Computed values

Within HSE06, K2HfH2F4 [Amm2] (remark: doubtful: it includes the strain energy of another functional's geometry) is found to have a mixing energy relative to K2HfH6 and K2HfF6 in the P-62m structure of 10.48 meV per atom.
Within HSE06, K2HfH4F2 [Amm2, No. 38] (remark: doubtful: it includes the strain energy of another functional's geometry) is found to have a mixing energy relative to K2HfH6 and K2HfF6 in the P-62m structure of -2.837 meV per atom.